[r2SCAN molecular dynamics] one-layer MoS₂ bearing 5.7 added F atoms per nm², recoil ejection of MoF6S2 from the surface, one run with MoF₆S₂ recoiling as a unit at an initial 0.5506 eV along the outward normal, bound to the surface by 1 Mo–S bond, its Mo starting 2.59 Å below the uppermost atom, 1.40 nm² supercell at 0 K: force pulling the MoF6S2 back (at 86.5 fs) = 0.40 eV/Å, force pulling the MoF6S2 back (at 191.11 fs) = 0.32 eV/Å, force pulling the MoF6S2 back (at 338.22 fs) = 0.29 eV/Å